First-principles data

Formula, Symmetry, Functional, Volume [Å³ per atom]
cubic Ba2ScBiO6, Fm-3m, PBEsol, 14.6